When Bi substituting for Sn in Ba2CaSnSe4 (P2/m) (1 in 4) is calculated with r2SCAN+D3(BJ), the net μ_spin per cell is 1 μ_B and the largest local spin magnetic moment μ_spin is 0.352 μ_B.
We ran r2SCAN on the neutral Ca vacancy (site 1 of 2) in Ca₈As₅P (I-4) (28-atom cell) and found that its mean radial displacement of the defect's first coordination shell (positive outward) is 0.017 angstrom and its maximum atomic displacement in the host lattice is 1.774 angstrom.
We ran SevenNet-0 (machine-learned potential) on La2Ni2Ag (P4/mbm) and found that its bulk modulus B_0 is 75 GPa.
We ran PBEsol on a neutral Ba antisite on the La site in LaBaTe₂ (P4/mmm) (32-atom cell) and found that its density of states within about 0.4 eV of the Fermi energy is 0.475 states/eV per atom.
When a neutral O interstitial in TiNb2Al9 (Fmmm) (36-atom cell, from the pure elements) is calculated with HSE06 (remark: doubtful: it includes the strain energy of another functional's geometry), the defect formation enthalpy ΔH_f is -1.81 eV.
We ran PBEsol on a (001) film of RhLa₃Se₂ (about 9 Å thick (on the ordered crystal's own axes), with S for the outermost Se) and found that its electron work function is 2.53 eV.
When Ge₂PtSe₂Te₂ (C2/m) is calculated with HSE06+D3, the computed E_g is 0.57 eV.
When NiInGe(110) surface (F-43m) (6.3 Å film) is calculated with HSE06, the density of states within about 0.2 eV of the Fermi energy is 0.402 states/eV per atom.